TM run on ordered Hf0.5Ti0.5O2 (No. 109) finished: mixing enthalpy with respect to P42/mnm TiO2 and P42/mnm HfO2 = 17.46 meV per atom
HSE06 run on ordered Hf0.25Ti0.75O2 (No. 71) finished: mixing enthalpy with respect to P42/mnm TiO2 and P42/mnm HfO2 = 21.76 meV per atom